compound & case & method & length of the C–H bond [Å] & length of the C–O bond [Å] & length of the C–C bond [Å] \\
\hline
gaseous ethoxytrimethylsilane (SiMe3(OEt)) & C atom (bonded to 2 H, O and C), molecule in isolation & r2SCAN+rVV10 & 1.10 & 1.42 & 1.51 \\